First-principles data

Ti6NiAg3Al2 (I4mm) | r²SCAN (remark: doubtful: the cells may be in different spin or electronic states, so their differences needn't come from the stated change) | enthalpy of mixing ΔH_mix from the P4/mmm end members Ti3Ni2Al and Ti3Ag2Al 54.47 meV atom⁻¹